First-principles data

Within DFT (r2SCAN), Ti3ReO8 [P2/m] is found to have a calculated density of 5.99 g/cm³, an E_hull (compound itself excluded from the hull) of 32 meV atom⁻¹ and a cohesive energy of 6.57 eV per atom.